Calculated properties

Task: estimate the PBEsol on HSE06 geometries result for an oxygen monovacancy paired with a zirconium monovacancy in m-ZrO2 (charge -1, spin 1/2, on the O site with 3 Zr at a mean 2.09 Å, about C1 symmetry, nucleus: Zr with 7 O at 2.06 to 2.26 Å, 2.22 Å from the atom with the most spin) (remark: this charge is never the stable one; the isotropic part is numerically unsure by about 3 MHz; the isotropic part lacks core polarization).
Answer: isotropic ⁹¹Zr hyperfine coupling a 10.1 MHz